{"compound": "FO₂W", "space_group": "C2/c, #15", "method": "r2SCAN+U, with PBEsol+U's ε∞", "highest vibration at Γ, with the longitudinal shift [cm⁻¹]": 934, "largest principal refractive index": 2.64}
{"compound": "β-Li2SO4", "space_group": "P21/c", "method": "Boltzmann equation in r2SCAN+rVV10", "share of the lattice thermal conductivity that is tunnelling between modes at 300 K by the Boltzmann equation in r2SCAN [%]": 16.67, "ratio of the best direction's lattice thermal conductivity to the worst's at 300 K by the Boltzmann equation in r2SCAN": 1.37, "lattice thermal conductivity in its worst direction at 300 K by the Boltzmann equation in r2SCAN [W/(m K)]": 2.53, "mean width of the phonons, as a share of their frequency, at 300 K by the Boltzmann equation in r2SCAN [%]": 3.58, "mean lattice thermal conductivity in r2SCAN with dispersion forces at 300 K [W/(m K)]": 3.05}